Simulation summary

a hexagonal Ti2PtAl3(10-10) slab in P63/mmc (13.4 Å thick film) was studied in DFT-PBEsol, where its E_vac − E_F equals 4.0 eV.
a tetragonal Zr4TaN4(001) slab in I4/m (4.6 Å thick film) was studied in DFT-r2SCAN, where its E_vac − E_F equals 2.8 eV.